With DFT-r2SCAN, we obtain for Sc5Rh6Sn (space group Cmmm) a Sc-3d N(E_F) per eV per Sc atom of 0.24, a Rh-4d N(E_F) per eV per Rh atom of 0.41, a Sn-5s N(E_F) per eV per Sn atom of 0.035 and a Sn-5p N(E_F) per eV per Sn atom of 0.47.

Calculations on rhombohedral CaLa3Pt8 (space group R3m) with DFT-r2SCAN yield a Ca-3d N(E_F) per eV per Ca atom of 0.19, a La-5d N(E_F) per eV per La atom of 0.43, a La-4f N(E_F) per eV per La atom of 0.072 and a Pt-5d N(E_F) per eV per Pt atom of 0.32.

With DFT-r2SCAN, we obtain for monoclinic MnAu4Al (space group C2/m) a Mn-3d N(E_F) per eV per Mn atom of 0.21, an Au-5d N(E_F) per eV per Au atom of 0.052 and an Al-3p N(E_F) per eV per Al atom of 0.25.

Calculations on orthorhombic Bi2MnIrO8 (space group Cmmm) with r²SCAN+U yield a Bi-6s N(E_F) per eV per Bi atom of 0.16, a Bi-6p N(E_F) per eV per Bi atom of 0.029, a Mn-3d N(E_F) per eV per Mn atom of 0.11, an Ir-5d N(E_F) per eV per Ir atom of 0.73 and an O-2p N(E_F) per eV per O atom of 0.18.

Calculations on trigonal PdAu2Sb6 (space group P-31m) with r²SCAN+rVV10 yield a Pd-4d N(E_F) per eV per Pd atom of 0.24, an Au-5d N(E_F) per eV per Au atom of 0.14, a Sb-5s N(E_F) per eV per Sb atom of 0.060 and a Sb-5p N(E_F) per eV per Sb atom of 0.37.

Calculations on monoclinic BaCaNi (space group C2/m) with r²SCAN+rVV10 yield a Ba-5d N(E_F) per eV per Ba atom of 0.83, a Ca-3d N(E_F) per eV per Ca atom of 0.40 and a Ni-3d N(E_F) per eV per Ni atom of 0.59.

Calculations on Sc2Pd3Ag3 (space group P63/mmc) with DFT-r2SCAN yield a Sc-3d N(E_F) per eV per Sc atom of 0.66, a Pd-4d N(E_F) per eV per Pd atom of 0.21 and an Ag-4d N(E_F) per eV per Ag atom of 0.071.

Calculations on Cs4NaCd3F12 (space group Im-3m) with DFT-r2SCAN yield a Cd-4d N(E_F) per eV per Cd atom of 0.45 and a F-2p N(E_F) per eV per F atom of 0.43.